Simulation summary

## niobium gold zinc carbide (Nb4AuZnC2) (space group P-6m2), neutral vacant Zn site, 32-site supercell, all Δμ = 0 relative to the elemental phases
r2SCAN results
formation energy: 2.43 eV

## lead hafnium tin oxide (Pb3Hf2SnO9) (space group P3m1), substitutional Au impurity at the Pb site (site 3 of 3), 1 in every 9 substituted
optPBE-vdW results
remark: doubtful: it includes the strain energy of another functional's geometry
substitutional energy: 4.28 eV

## RbAmO2F2 (space group R-3m)
HSE12s results
maximum atom-resolved spin moment: 3.592 μB

## SrHfB2C2 (space group P-3m1), neutral Sr vacancy, 24-atom cell, from the pure elements
PBEsol results
formation energy: -1.13 eV

## Hg3Zn4S7 (space group I-4m2), neutral S vacancy (site 3 of 4), 28-atom cell
r2SCAN results
mean outward relaxation of the nearest neighbours around the defect: -0.176 Å
largest displacement of a host atom: 1.486 Å

## mercury zinc telluride (HgZn2Te3) (space group I-4m2), (100) surface plane, t_film = 6.6 Å
r2SCAN results
electron affinity: 3.71 eV

## silver vanadium fluoride (AgVF6) (space group P42/mcm), neutral vanadium-on-Ag antisite, 32-site supercell, all Δμ = 0 relative to the elemental phases
r²SCAN+D3(BJ) results
remark: doubtful: it includes the strain energy of another functional's geometry
formation energy: -4.61 eV

## calcium sulfide (Ca6S5) (space group C2/m)
r2SCAN results
volume: 25.0 A^3/atom

## beta-LiSn
optB88-vdW results
E_f: -0.34 eV per atom
observed: LiSn (ζ): formation enthalpy = -70.2 kJ/mol

## Cu2GeSeTe2 (space group Cmc21), neutral Te vacancy, 36-atom cell
HSEsol results
theoretical width of the largest electronic gap close to E_F: 0.436 eV
theoretical HOMO-LUMO energy gap ΔE_HL: 0.436 eV

## Li2AgAsS4 (space group I-42m), (100) surface, 5.5 Å film
PBEsol results
ionization potential: 5.86 eV

## intermetallic AgCu6 (space group R-3), (11-20) surface plane, t_film = 10.2 Å
r2SCAN results
average distance from each atom to its closest neighbor: 2.468 Å
extent of the slab's atomic coordinates along the surface normal: 9.347 Å
smallest interatomic separation: 2.373 Å

## sodium bismuth hafnium oxide (NaBiHf2O6) (space group R3), neutral Na-on-Hf antisite (site 2 of 2), 40-site supercell, all Δμ = 0 relative to the elemental phases
PBEsol results
remark: doubtful: two programs disagree under PBEsol
formation energy: 10.19 eV

## Cs2Sr2AsBi (space group P4mm), Sn substituting for Bi, 1 in 4
r2SCAN results
total magnetic moment per cell: 1 μB
maximum atom-resolved spin moment: 0.439 μB

## MoFe4 (space group I4/m), (100) surface, 9.6 Å film
r2SCAN results
remark: doubtful
work function Φ: 4.38 eV

## intermetallic Ti2Pt3Ni3 (space group Pmmm), substitutional Mn impurity at the Ti site, 1 in every 8 substituted
r²SCAN+rVV10 results
DOS near E_F (about ±0.4 eV): 0.401 states/eV per atom
spin polarisation near the Fermi level: -13.74 %
total magnetic moment per cell: 5.682 μB
maximum atom-resolved spin moment: 4.155 μB

## intermetallic Sc2ZnGa (space group Fm-3m), (110) surface plane, t_film = 11.7 Å
PBEsol results
DOS near E_F (about ±0.2 eV): 0.984 states/eV per atom

## B20 CoSi (space group P213), Ti substituting for Co, 1 in 16
PBEsol+SOC results
remark: doubtful: the moment doesn't fit the electron count, so bands are partly filled on this k-mesh
total magnetic moment per cell: 2.173 μB
maximum atom-resolved spin moment: 0.481 μB
largest orbital moment magnitude on any atom: 0.006 μB

## intermetallic YSc2Al (space group P4mm), substitutional Sn impurity at the Al site, 1 in every 8 substituted
HSE06 results
DOS near E_F (about ±0.4 eV): 0.934 states/eV per atom

## beryllium zinc tin arsenide (BeZnSn2As4) (space group I-42m), (100) surface plane, t_film = 11.5 Å
PBEsol results
work function Φ: 4.40 eV

## intermetallic Nb5Fe (space group C2/m)
HSE06 results
DOS near E_F (about ±0.4 eV): 0.790 states/eV per atom
spin polarisation near the Fermi level: -9.93 %
maximum atom-resolved spin moment: 2.950 μB

## intermetallic Au3CuIn (space group P21/c)
r2SCAN results
DOS near E_F (about ±0.4 eV): 0.263 states/eV per atom

## PtSSe, Cl substituting for Se in a sheet, 1 in 12
r2SCAN results
cell length a: 3.617 Å
thickness d from the bottommost to the topmost atom: 2.668 Å
⟨d⟩ from the doped site to its 3 NNs: 2.562 Å
relative change in area per atom: -0.161 %

## intermetallic Fe2Co2PtNi (space group P3m1), neutral Pt-on-Ni antisite, 36-site supercell, all Δμ = 0 relative to the elemental phases
HSE06 results
remark: doubtful: it includes the strain energy of another functional's geometry
formation energy: -0.20 eV